{"formula": "hexagonal Ba₃SrNb₂O₉", "sg": "P6₃/m", "xc": "r2SCAN meta-GGA", "mean Bader charge (Ba) [e]": 1.60, "mean Bader charge (Sr) [e]": 1.62, "mean Bader charge (Nb) [e]": 2.78, "mean Bader charge (O) [e]": -1.33}
{"formula": "monoclinic Ge₃AsTe₆", "sg": "P2₁/m", "xc": "r2SCAN+rVV10", "mean Bader charge (Ge) [e]": 0.39, "mean Bader charge (As) [e]": 0.04, "mean Bader charge (Te) [e]": -0.20}